DFT results

We ran optB88-vdW//r²SCAN+rVV10 on the reaction O-H* + Hf(NMe2)4 → O-Hf(NMe2)3* + HNMe2 (Hf(NMe2)4 = tetrakis(dimethylamido)hafnium) at a full inhibitor layer of benzoic acid (bound by PhCOOH + OH* → C7H5O2* + H2O; 5.0 per nm²), less one molecule per cell, on amorphous HfO2 with 6.7×10¹⁴ OH/cm² (cell footprint 1.19 nm²) (remark: not checked against measurements; a surface atom is drawn up, over an unknown barrier; includes a rearrangement of the surface; one patch of a glass that a learned potential made; other bonds change too; the inhibitors move aside, over an unknown barrier) and found that its reaction energy (from the separated reactants to the separated products) is 0.40 eV.
When the reaction [C6H6N]* + Ru(EtCp)2 → EtCp* + [C6H6N]Ru(EtCp) (Ru(EtCp)2 = bis(ethylcyclopentadienyl)ruthenium) at a full inhibitor layer of aniline (bound by aniline + OH* → C6H6N* + H2O; 3.6 per nm²), less one molecule per cell, on wurtzite-structure (B4) CoO(0001) with 5.7 bridging OH per nm², standing in for the native oxide of cobalt (cell footprint 1.40 nm²) is calculated with r²SCAN+rVV10 (remark: not checked against measurements), the reaction energy (from the separated reactants to the separated products) is 2.76 eV.
When the reaction [C2H5S]* + Hf(NMe2)4 → NMe2* + [C2H5S]Hf(NMe2)3 (Hf(NMe2)4 = tetrakis(dimethylamido)hafnium) at a full inhibitor layer of diethyl disulfide (bound by Et2S2 → 2 C2H5S*; 2.7 per nm²) on bare W(110) (1.48 nm² cell) is calculated with r²SCAN+rVV10 (remark: not checked against measurements), the reaction energy (from the separated reactants to the adsorbed products) is 0.84 eV and the reaction energy (from the separated reactants to the separated products) is 0.84 eV.
When the reaction Ru(dmbd)(CO)3 → Ru(dmbd)(CO)2* + CO (Ru(dmbd)(CO)3 = tricarbonyl(2,3-dimethylbutadiene)ruthenium) on amorphous Al2O3 slab terminated by 7.2 F per nm² (cell footprint 1.11 nm²) is calculated with rev-vdW-DF2//r²SCAN+rVV10 (remark: not checked against measurements; one patch of a glass that a learned potential made; the slab has a lower form), the reaction energy (from the separated reactants to the adsorbed products) is 0.38 eV, the reaction energy (from the separated reactants to the separated products) is 0.54 eV and the desorption energy of the gaseous product is 0.16 eV.
We ran r²SCAN+rVV10 on the reaction N-H* + MoO2Cl2 → N-MoOCl2(OH)* on Si(100)-(2×1):NH2,H (one pair per dimer, NH2 confined to one side of the dimer row) (cell footprint 1.18 nm²) (remark: not checked against measurements; other bonds change too) and found that its reaction energy (from the separated reactants to the adsorbed products) is -2.01 eV.
When the reaction HfCl4 → HfCl3* + Cl* at a full inhibitor layer of diethyl disulfide (bound by Et2S2 → 2 C2H5S*; 2.7 per nm²) on bare Cu(111) (1.48 nm² cell) is calculated with rev-vdW-DF2//r²SCAN+rVV10 (remark: not checked against measurements; the inhibitors move aside, over an unknown barrier), the reaction energy (from the separated reactants to the adsorbed products) is -0.14 eV.
When the reaction Hf(NMe2)4 → Hf(NMe2)3* + NMe2* (Hf(NMe2)4 = tetrakis(dimethylamido)hafnium) at a full inhibitor layer of 1,2-ethanedithiol (bound by ethanedithiol → C2H5S2* + ½ H2; 3.2 per nm²), less one molecule per cell, on pristine Ru(0001) (cell footprint 1.57 nm²) is calculated with r²SCAN+rVV10 (remark: not checked against measurements; the inhibitors move aside, over an unknown barrier), the reaction energy (from the separated reactants to the adsorbed products) is -0.45 eV.
When the reaction O-H* + Hf(MeCp)2Me2 → O-Hf(MeCp)2Me* + CH4 (Hf(MeCp)2Me2 = dimethylbis(methylcyclopentadienyl)hafnium) on O-terminated TiN(111) with 1 ML O on the sites of the next N layer and H on 1/3 of the O atoms (cell footprint 1.62 nm²) is calculated with optB88-vdW//r²SCAN+rVV10 (remark: not checked against measurements), the reaction energy (from the separated reactants to the separated products) is -2.04 eV.
We ran optB88-vdW//r²SCAN+rVV10 on the reaction MoCl5 → MoCl5* (between the inhibitors) at a full inhibitor layer of hexanethiol (bound by HexSH → C6H13S* + ½ H2; 5.9 per nm²), less one molecule per cell, on pristine Mo(110) (cell footprint 1.54 nm²) (remark: not checked against measurements; its electronic state is in doubt; the inhibitors move aside, over an unknown barrier; the reference layer relaxed to a lower form) and found that its reaction energy (from the separated reactants to the adsorbed products) is -3.67 eV.
We ran HSE06-D3(BJ)//r²SCAN+rVV10 on the reaction [C2H3O2]* + CoCp(CO)2 → [C2H3O2]Co(C5H5)(CO)* + CO (CoCp(CO)2 = dicarbonyl(cyclopentadienyl)cobalt) at a full inhibitor layer of acetic acid (bound by AcOH + OH* → C2H3O2* + H2O; 3.4 per nm²), less one molecule per cell, on amorphous SiO2 with 4.1×10¹⁴ OH/cm² (cell footprint 1.45 nm²) (remark: not checked against measurements; a structure isn't fully relaxed; one patch of a glass that a learned potential made; the slab has a lower form) and found that its reaction energy (from the separated reactants to the separated products) is 1.11 eV.
We ran rev-vdW-DF2//r²SCAN+rVV10 on the reaction N-H* + Y(MeCp)3 → N-Y(MeCp)2* + MeCpH (Y(MeCp)3 = tris(methylcyclopentadienyl)yttrium) on a-Si3N4 with 4.3 NH2/nm² and 4.3 NH/nm² (cell footprint 1.16 nm²) (remark: not checked against measurements; its edge-sharing tetrahedra may be unusually reactive; one patch of a glass that a learned potential made; the reference surface relaxed to a lower form; the slab has a lower form) and found that its reaction energy (from the separated reactants to the adsorbed products) is -0.70 eV, its reaction energy (from the separated reactants to the separated products) is 0.07 eV, its reaction energy (from the separated reactants to the separated products, with the surface annealed) is -0.02 eV and its desorption energy of the gaseous product is 0.77 eV.
When the reaction [C4H9S]* + HfCl4 → Cl* + [C4H9S]HfCl3 at a full inhibitor layer of butanethiol (bound by BuSH + OH* → C4H9S* + H2O; 5.8 per nm²), less one molecule per cell, on hydroxylated hexagonal La2O3(0001) slab with a surface OH concentration of 10.0 nm⁻² (cell footprint 1.20 nm²) is calculated with ωB97M-V//r²SCAN+rVV10 (remark: not checked against measurements; other bonds change too; the slab has a lower form; the surface has many forms, and lower ones may exist), the reaction energy (from the separated reactants to the separated products) is 0.61 eV.
We ran optB88-vdW//r²SCAN+rVV10 on the reaction Mo(CO)6 → Mo(CO)5* + CO on Si0.5Ge0.5(100), with OH on each dimer's Si and H on its Ge, on alternate sides of the row (1.22 nm² cell) (remark: not checked against measurements; one random arrangement of the alloy) and found that its reaction energy (from the separated reactants to the adsorbed products) is 0.03 eV, its reaction energy (from the separated reactants to the separated products) is 0.30 eV and its desorption energy of the gaseous product is 0.27 eV.
When the reaction MoO2Cl2 → MoO2Cl* + Cl* at a full inhibitor layer of aniline (bound by aniline → aniline*; 1.3 per nm²), less one molecule per cell, on pristine Ir(111) (cell footprint 1.59 nm²) is calculated with r²SCAN+rVV10 (remark: not checked against measurements), the reaction energy (from the separated reactants to the adsorbed products) is -2.92 eV.
We ran rev-vdW-DF2//r²SCAN+rVV10 on the reaction Ru(CO)3(dmbd·H)* + H2 → RuH(CO)3* + dmbd·H2 on amorphous WO3 with 4.1 OH per nm² (a model of tungsten's native oxide), carrying the product of O-H* + Ru(dmbd)(CO)3 → O-Ru(CO)3(dmbd·H)* (cell footprint 1.46 nm²) (remark: not checked against measurements; one patch of a glass that a learned potential made; the gaseous product is hardly bound there) and found that its reaction energy (from the separated reactants to the adsorbed products) is 0.43 eV.
We ran RPBE//r²SCAN+rVV10 on the reaction MoO2(acac)2 → C10H13MoO6* + H* (by C-H scission; MoO2(acac)2 = bis(acetylacetonato)dioxomolybdenum) on pristine Pt(111) (cell footprint 1.67 nm²) (remark: not checked against measurements; its electronic state is in doubt) and found that its reaction energy (from the separated reactants to the adsorbed products) is 0.98 eV.
When the reaction MoO2Cl2 → MoOCl2* + O* at a full inhibitor layer of aniline (bound by aniline → C6H6N* + ½ H2; 3.0 per nm²) on bare Rh(111) (0.99 nm² cell) is calculated with rev-vdW-DF2//r²SCAN+rVV10 (remark: not checked against measurements; its electronic state is in doubt; r2SCAN+rVV10's magnetism here may be an artefact), the reaction energy (from the separated reactants to the adsorbed products) is 0.06 eV.
When the reaction C2H3O2* + H2 → AcOH + H* at a full inhibitor layer of acetic acid (bound by AcOH + OH* → C2H3O2* + H2O; 4.1 per nm²) on amorphous MoO3, OH coverage 4.1 nm⁻² (native MoOx model) (cell footprint 1.46 nm²) is calculated with ωB97M-V//r²SCAN+rVV10 (remark: r2SCAN+rVV10 missed its lab check on layers' densities and losses; one patch of a glass that a learned potential made; the reference surface relaxed to a lower form), the reaction energy (from the separated reactants to the separated products) is 0.78 eV.